Simulation summary

crystal & system & functional & remark & isotropic hyperfine parameter a for ²⁷Al [MHz] & b(²⁷Al) = (A_∥ − A_iso)/2 [MHz] \\
\hline
w-aluminum nitride & Mo(Al) center, charge 0, spin 1/2, about Cs symmetry, nucleus: Al with 4 N at 1.88 to 1.89 Å, 3.13 Å from the atom with the most spin, mean of 2 alike & PBEsol on HSE06 geometries & the ground state is unsure; the isotropic part lacks core polarization & 17.6 & 1.64 \\